With r2SCAN+rVV10, we obtain for Y substituting for Sr in tetragonal SrC2 (I4/mmm) (1 in 8) (remark: doubtful: the moment doesn't fit the electron count, so bands are partly filled on this k-mesh) a net spin moment of the cell of 0.547 μB and a largest spin moment on one atom of 0.037 μB.